The reaction Y-O + NH3 → Y-NH2 + H-O of one molecule with one Y-O bond in Y2O3 (amorphous) (a 2.33-Å bond chosen so that the product is low in energy, with 7 O on the attacked Y and 4 Y on the leaving O at 103°, 132° and 139° to the bond) was studied in r2SCAN+rVV10 (remark: barely checked against measurements; a learned potential made the glass; other bonds change too; probably about 0.2 eV too low, to judge by coupled cluster on molecules; the search is unsure in glasses with a metal; includes a lasting rearrangement of the glass), where its transition-state energy (relative to the free gas and the empty glass) equals 0.45 eV.

An O atom (bonded to 1 In and 3 Zn; 3.05 Å from the defect) at an O vacancy holding two H (charge +2; as one H on metal and a hydroxyl; the missing O was bonded to 1 In, 1 Ga and 2 Zn; nearest metals Ga at 1.9 Å, Zn at 2.0 Å, In at 2.6 Å, Ga at 3.3 Å and Zn at 3.5 Å) in amorphous In-Ga-Zn oxide (In:Ga:Zn = 1:1:4) was studied in LAK on r2SCAN geometries (remark: such values missed their lab check; a learned potential made the glass; the structure isn't a minimum in HSE06), where its quadrupole coupling C_Q of ¹⁷O equals 2.78 MHz.

An In atom (bonded to 5 O; 2.66 Å from the defect) at an O vacancy (charge +2; the missing O was bonded to 4 In; nearest metals In at 1.7 Å, In at 2.5 Å, In at 2.7 Å, In at 2.7 Å and Zn at 3.5 Å) in amorphous InZnO_x (In/Zn = 1/1) was studied in r²SCAN (remark: such values missed their lab check, which had only other elements; a learned potential made the glass; the structure isn't a minimum in HSE06; the sign means little, as η is near 1), where its quadrupole coupling C_Q of ¹¹⁵In equals -206 MHz and its field-gradient asymmetry η equals 0.97.

the first transition state in the aqueous cleavage of the Sc-N bond of Sc(OH)F(H2O)-NHSc(OH)2(H2O) (a cluster model of ScN) by HF with H3O⁺ (3 further explicit waters, etchant at 1 mol/L, its parts already together, a path on which the metal first binds the new group; at this point: Sc-F forms) was studied in ωB97M-V/SMD//B3LYP-D4, where its Sc-N Wiberg bond order (bond to the leaving group) equals 0.49, its intrinsic atomic orbital charge on the central Sc equals 1.46 e, its intrinsic atomic orbital charge on the leaving N equals -1.00 e and its Sc-F Wiberg bond order (forming bond) equals 0.07.

Within HSE06//r2SCAN+rVV10, the removal of one surface atom as NH3(g) on rearranged form of amorphous Si3N4 with F and NH, after adsorbing 1.7 HF per nm² (1.16 nm² cell) (remark: not checked against measurements; a rebuilt layer, which a real surface needn't reach; an upper bound; one patch of a glass that a learned potential made) is found to have a removal energy (at the easiest site found, with any ligands taken from the surface) of 3.35 eV.

the reaction 1/2 [Cu(iPr-amd)]2(g) + 2 Al(CH3)3(g) → CuAl(s) + Al(iPr-amd)(CH3)2(g) + 4 CH3(g) (iPr-amd: N,N'-diisopropylacetamidinate) was studied in optB88-vdW//rev-vdW-DF2 (remark: this method missed its lab check, putting depositions too far uphill), where its electronic reaction energy equals 4.68 eV, its reaction free energy with each gas at 1 bar (200 °C) equals 2.81 eV, its reaction free energy with each gas at 1 bar (300 °C) equals 2.48 eV and its reaction free energy with each gas at 1 bar (400 °C) equals 2.16 eV.

The reaction O-InMe(dmp)* + NH3 → O-In(NH2)(dmp)* + CH4 (co-reactant's ligand exchange; following O-H* + InMe2(dmp) → O-InMe(dmp)* + CH4; the grafted In is bonded to one O of the surface; dmp = 3-dimethylaminopropyl) on α-cristobalite SiO2(101) with 4.9 single silanols per nm² (1.63 nm² cell) was studied in transition-state theory on RPBE//r2SCAN+rVV10 (remark: r2SCAN+rVV10 missed its lab check on barriers; a higher saddle may lie on the way), where its log10 of the rate constant of crossing the barrier in s⁻¹ (from the adsorbed state, 300 °C) equals 1.5 and its log10 of the rate constant of crossing the barrier in s⁻¹ (from the adsorbed state, 400 °C) equals 3.0.

Within HISS, a Zn-for-Hf substitution in tetragonal Hf1 O4 Si1 in I41/amd (N↑ − N↓ equivalent to 2 μB at q = +2 and 1 μB at q = +1) (remark: the same atoms are lower as another defect; such barriers missed their lab check, and real ones can be far lower) is found to have a classical capture barrier from the configuration-coordinate curves (hole capture at charge +1) of 0.12 eV.

an interstitial O2 molecule in amorphous Ga-Zn oxide (Ga:Zn = 1:1) (mean over sites beside voids) was studied in HSE06 (relaxed in HSE06) (remark: a learned potential made the glass; not checked against measurements, and a related check on crystals missed), where its effective correlation energy U equals 0.07 eV.

P on C's site next to Ti on Si's site in 4H-SiC in P63mc (4H polytype, charge 0, spin 1/2, on the quasi-cubic site of C and the quasi-cubic site of Si, about Cs symmetry, nucleus: Si with 4 C at 1.83 to 1.90 Å, 3.23 Å from the atom with the most spin, mean of 2 alike) was studied in PBEsol on HSE06 geometries (remark: not fully relaxed; the isotropic part lacks core polarization), where its isotropic ²⁹Si hyperfine coupling a equals -19.2 MHz and its axial ²⁹Si hyperfine coupling b (A∥ = a + 2b) equals -0.88 MHz.

Within LAK on r2SCAN geometries, an In atom (bonded to 6 O; 3.68 Å from the defect) at interstitial H (charge -1; as H on metal; nearest metals Zn at 1.8 Å, In at 1.9 Å, Zn at 2.3 Å, Zn at 2.9 Å and In at 3.5 Å) in amorphous InZnO_x (In/Zn = 2/1) (remark: such values missed their lab check, which had only other elements; a learned potential made the glass; usually not the lowest form at this charge) is found to have a quadrupole coupling C_Q of ¹¹⁵In of -70 MHz.

Within HSE, O_i near the Al2SiO5/GaN(0001) interface (1.3 Å into the GaN from interface 2, the N face, (000-1), of GaN against Al2SiO5, bonded to 4 Ga at charge +2, bonded to 3 Ga at charge -2) (remark: one site in one model; a metastable level; includes a wider rearrangement of the stack; this method missed its lab check) is found to have a transition level above valence band of amorphous Al2SiO5 (-1/-2) of 3.35 eV and a transition level below conduction band of amorphous Al2SiO5 (-1/-2) of 2.36 eV.

A neutral In atom on Ge's site in clean Ge(001)-2×1, strained by −3.0% in its plane (1.20 nm² cell) was studied in r2SCAN+rVV10 (remark: this method missed its lab check; includes a rearrangement of the surface), where its segregation energy from the ninth atomic layer to the third atomic layer (under a dimer row) (negative if favourable) equals -0.46 eV.

An O atom (bonded to 2 Si at 1.64 to 1.65 Å with an angle of 142°; 2.0 Å from the defect's centre; at the Si/SiO2 interface at the channel's upper face) at a Si dangling bond (backed by two Si and one O) with added F (charge 0; 0.2 Å into the amorphous SiO2 from the Si/SiO2 interface at the channel's upper face) in a stack of HfO2/nitrided-SiO2 gate stack on Si(001) was studied in PBEsol ΔSCF on HSE06 geometries (remark: atoms' shifts narrowly missed their lab check; one small model of the interface), where its core-level O 1s binding-energy shift (relative to the mean line inside the amorphous SiO2 on the channel's upper face without the defect) equals -0.66 eV, its initial-state part of the O 1s shift (relative to the mean line inside the amorphous SiO2 on the channel's upper face without the defect) equals 0.22 eV and its final-state (screening) part of the O 1s shift (relative to the mean line inside the amorphous SiO2 on the channel's upper face without the defect) equals -0.88 eV.

An O atom (bonded to 1 In and 2 Ga; 3.14 Å from the defect) at an O vacancy (charge 0; the missing O was bonded to 1 In and 2 Ga; nearest metals Ga at 1.1 Å, Ga at 1.7 Å, In at 2.6 Å, In at 3.0 Å and Zn at 3.3 Å) in amorphous 2:1:1 indium-gallium-zinc oxide was studied in LAK on r2SCAN geometries (remark: such values missed their lab check; a learned potential made the glass), where its quadrupole coupling C_Q of ¹⁷O equals -3.65 MHz.

a regular Si-Si bond plus N near the SiO2-on-Si(001) interface (distance from interface 2 into the amorphous SiO2: 0.2 Å) was studied in HISS (remark: one site in one model; its rebonding leaves an atom further out short of a bond; the same calculation in HSE06 missed its lab check), where its transition level above valence band of Si (0/-1) equals 1.36 eV.

A C atom (bonded to H, O and 2 C) of intact adsorbed AlMe2(OiPr) on fluorinated monoclinic HfO2(-111) surface (18.3 F/nm²) (adsorbate coverage of 0.76 per nm²) was studied in r2SCAN on r2SCAN+rVV10 geometries (remark: the surface is metastable, as it has a lower form; a bond of the surface opens), where its Bader charge of C (ground state) equals 0.43 e, its Bader charge of C (with the core hole, counting its charge) equals -0.61 e and its adsorbate's gain of Bader electrons with the core hole (which overstates the charge transfer) equals 0.13.

Within DLPNO-CCSD(T)/CBS//B3LYP-D4 plus ωB97M-V/SMD solvation, Si–O bond cleavage in Si(OH)2F-OSiH3 (a cluster model of SiO2) by H3PO4 in aqueous solution (no further explicit solvent waters, etchant at 1 M, associative pathway) (remark: this method missed its lab check; the change with temperature is unreliable) is found to have a log10 of the Eyring rate per bond in s⁻¹ (80 °C, 1 mol/L of etchant) of 1.4 and a log10 of the Eyring rate per bond in s⁻¹ (160 °C, 1 mol/L of etchant) of 1.8.

Within r2SCAN+rVV10//rev-vdW-DF2, dissociation of adsorbed HCl into Cl and H on the mixed Al/Rh-terminated (110) surface of RhAl at a P precoverage of 7.9 per nm² (1.01 nm² surface supercell) (remark: the same calculation in rev-vdW-DF2 missed its lab check on clean surfaces' barriers; the layer has a lower arrangement that the search missed; the surface itself rearranges; the search may have missed a lower arrangement of the layer; the clean surface's value is doubtful) is found to have an energy of the transition state less that on the clean surface, both relative to the gas of -0.10 eV.

the surface step Rh(CH2CHCH2)3* + O* → Rh(CH2CHCH2)2(CH2CHCH)* + OH* on the (111) face of rhodium was studied in harmonic transition-state theory on optB88-vdW//rev-vdW-DF2 (remark: the same calculation in rev-vdW-DF2 missed its lab check on barriers; a lower path, on which other bonds change too, may exist; the barrier may be far too high, as the path may not begin at the reactant's lowest pose), where its log10 of the forward rate constant in s⁻¹ (200 °C, per site at unit coverages) equals 0.5, its log10 of the forward rate constant in s⁻¹ (300 °C, per site at unit coverages) equals 2.8 and its log10 of the forward rate constant in s⁻¹ (400 °C, per site at unit coverages) equals 4.4.

Within HSE, the complex formed by an In-for-Zn substitution and a vacancy on the Zn sublattice in wurtzite ZnO (N↑ − N↓ equivalent to 1 μB at q = 0 and 0 μB at q = -1) (remark: such values missed their lab check) is found to have a relaxation energy (charge 0, from the geometry of charge -1) of 0.56 eV, a Huang Rhys factor (charge 0, from the geometry of charge -1) of 17, an effective phonon energy (charge 0, along the 0/-1 configuration coordinate) of 26 meV, a relaxation energy (charge -1, from the geometry of charge 0) of 0.88 eV, a Huang Rhys factor (charge -1, from the geometry of charge 0) of 24 and an effective phonon energy (charge -1, along the 0/-1 configuration coordinate) of 32 meV.

Within r²SCAN, vacancy-mediated Be diffusion in hexagonal C1 Mo1 in P-6m2 (replacing carbon, with a carbon-site vacancy as its partner) is found to have a Bader charge of Be (in the lowest state) of 1.28 e, a magnetic moment of Be (in the lowest state) of 0 μB, a relaxation volume (in the lowest state) of 3.9 Å³, a shortest Be-C distance (in the lowest state) of 1.73 Å and a shortest Be-Mo distance (in the lowest state) of 2.22 Å.

Ga_Al near the Al2O3/Al0.25Ga0.75N(0001) interface (1.2 Å into the amorphous Al2O3 from interface 2, the N face, (000-1), of Al0.25Ga0.75N against Al2O3, at a site bonded to 1 N + 4 O, Fermi level at the VBM of Al0.25Ga0.75N, against α-Ga and fcc Al) was studied in r²SCAN (remark: one site in one model; not checked against measurements), where its formation energy (charge +1) equals 2.94 eV and its formation energy (charge 0) equals 2.70 eV.

An O atom (bonded to 3 Ga; 3.31 Å from the defect) at an O vacancy (charge 0; the missing O was bonded to 1 In and 2 Ga; nearest metals Ga at 1.4 Å, In at 1.7 Å, Ga at 2.6 Å, Ga at 3.5 Å and Ga at 3.5 Å) in amorphous InGaO_x (In/Ga = 1/5) was studied in HSE06 on r2SCAN geometries (remark: such values missed their lab check; a learned potential made the glass; includes a lasting rearrangement of the glass), where its quadrupole coupling C_Q of ¹⁷O equals 5.28 MHz.

Within HSE, interstitial Ru in B-Nb2O5 in C2/c (remark: a lower state may be missing; this method missed its lab check on levels) is found to have a classical barrier to nonradiative capture (electron capture at charge +4) of 0.53 eV.

Within a mean-field microkinetic model on optB88-vdW//rev-vdW-DF2 (worse than guessing on published processes), thermal ALD of Cu on Cu(111) from Cu(hfac)(cod), then O2, then NH3 (doses: 10 Pa for 2 s then 100 Pa for 10 s then 100 Pa for 10 s, with 5 s purges, cod: 1,5-cyclooctadiene, hfac: hexafluoroacetylacetonate) (remark: this model missed its lab check; the precursor already loosens a ligand as it lands; the model has no sink for the precursor's carbon, so any that stays limits growth; saturation is unsure, as dense layers rebuild the surface; self-limited growth, with solid C favoured; not yet steady) is found to have a net Cu growth per cycle (200 °C) of 0.67 atoms/nm².

Within GGA-PBEsol, the band of the bend of OH bonded to Ga and In (the higher in wavenumber of 2 such; one mode per cell) at the reacting site before the step O-H* + O-HfCl3* → (O)2HfCl2* + HCl (earlier: HfCl4 binds at O-H and loses Cl as HCl) on amorphous InGaZnO4 with 6.9 OH/nm² (1.2 nm² supercell) (remark: not checked against measurements; one small patch, and a learned potential made the glass; rough, from few k-points) is found to have an infrared intensity (per cell, summed over both in-plane directions) of 210 km/mol.

Within r2SCAN+rVV10//rev-vdW-DF2, SiH2Cl2(ads) → SiH2Cl(ads) + Cl(ads) on iPr-dad-precovered (0.6 nm⁻²) Co/Si-terminated CoSi(100) (1.56 nm² cell, iPr-dad: 1,4-diisopropyl-1,4-diazabutadiene) (remark: the same calculation in rev-vdW-DF2 missed its lab check on clean surfaces' barriers; the energy of spin polarization is rev-vdW-DF2's; an adsorbed state may be short-lived; the barrier may be far too high, as the path may not begin at the reactant's lowest pose; the slab's lower magnetic state isn't used) is found to have an activation barrier from the adsorbed reactant of 0.48 eV.

the aqueous-phase oxidation of In(OH)2(H2O)-PH2 (a model cluster for InP) with H2O2 at the In-P bond (4 additional explicit water molecules, 1 M etchant, stepwise oxidation) was studied in LC-ωPBE-D3(BJ)/SMD//B3LYP-D4 (remark: this method missed its lab check; includes the metal's uptake of water; the metal may hold too few waters), where its Gibbs energy of the reactant complex relative to the separated reactants (25 °C) equals -13.6 kJ/mol, its Gibbs energy of the first transition state relative to the separated reactants (P-O forms, O-O breaks and 2 H transfers, 25 °C) equals 118.8 kJ/mol, its Gibbs energy of the first intermediate relative to the separated reactants (with the bond whole and no new group other than water on the metal after the oxidant has split, 25 °C) equals -348.4 kJ/mol, its Gibbs energy of the second transition state relative to the separated reactants (2 H transfers, 25 °C) equals -317.3 kJ/mol, its Gibbs energy of the second intermediate relative to the separated reactants (with the bond whole and no new group other than water on the metal after the oxidant has split, 25 °C) equals -318.4 kJ/mol and its Gibbs energy of the third transition state relative to the separated reactants (In-P breaks, 25 °C) equals -304.2 kJ/mol.

Within HSE06 at r2SCAN's lattice, interstitial H in cubic BAs in F-43m (charge -1, C3v symmetry, local vibrational mode: the 3rd highest of 4, mostly of atoms other than the defect's H, 2-fold degenerate) (remark: may lie within the host's longitudinal optical band) is found to have a harmonic wavenumber (64-site cell, one k-point) of 745 cm-1.

Interstitial P in wurtzite AlN in P63mc (charge -1) was studied in HSE06 (partly with r2SCAN force constants) + T-matrix (remark: not checked against measurements; the defect's scattering is probably a little low; a charged defect's resonance can depend on the cell's size), where its lowest resonant phonon-scattering frequency (sharp or broad, from the scattering phase shifts) equals 2.9 THz.

Cu dopant on the Si lattice site at the positive (interstitial) Frank partial in cubic Si in Fd-3m (Burgers vector 1/3⟨111⟩, line along ⟨110⟩, fault plane (111), core structure: 5/7 ring, with every atom fourfold, one defect per 15.4 Å of line) was studied in r²SCAN, where its distance from Cu to its nearest atom (at the core, charge -1) equals 2.34 Å, its Löwdin charge of Cu (at the core, charge -1) equals 0.72 e, its distance of its best site from the core's centre (charge -1) equals 2.2 Å and its excess Voronoi volume of its best site in the clean core (charge -1) equals 5.0 %.